Computed values

r2SCAN meta-GGA predicts that Th2CoNi (P21/m, #11) has an ε2 at 0.5 eV excluding the intraband (Drude) term of 42, an ε2 at 0.75 eV excluding the intraband (Drude) term of 44, an ε2 at 1 eV excluding the intraband (Drude) term of 36, an ε2 at 1.25 eV excluding the intraband (Drude) term of 31, an ε2 at 1.5 eV excluding the intraband (Drude) term of 35 and an ε2 at 2 eV excluding the intraband (Drude) term of 29.